DFT results

crystal & space group & system & theory & result \\
\hline
LaYbSn & I4/mmm & 119Sn Mössbauer spectrum & DFT (r2SCAN) & δ$_{IS}$ (Sn, rel. to CaSnO$_{3}$ or SnO$_{2}$) 1.79 mm/s; quadrupole splitting (QS) at the Sn site 0.09 mm/s; tin electric field gradient (V$_{zz}$) -1.12 ×10²¹ V/m²; asymmetry parameter of the electric field gradient at Sn 0.00 \\
Sr$_{2}$AgSn$_{6}$ & Amm2 & - & DFT (r2SCAN) & unscreened Drude plasma frequency ħω_p 4.59 eV; smallest principal Drude plasma energy ħω_p 1.51 eV; lowest plasmon energy 12.31 eV; quasi-static Q$_{LSPR}$ (−ε$_{1}$/ε$_{2}$) at 633 nm 0.23; solar energy absorption of an opaque layer 35 %; fraction of daylight transmitted by a 10-nm-thick film 27 % \\